formula, symmetry, method, result
YMgAu₄, "C2/m, #12", DFT-r2SCAN, mean Bader basin volume (Y) 14.0 Å³; mean Bader basin volume (Mg) 5.8 Å³; mean Bader basin volume (Au) 24.1 Å³
CaLaBi, "I4/mmm, #139", r2SCAN+rVV10, states at the Fermi level 0.63 per eV per atom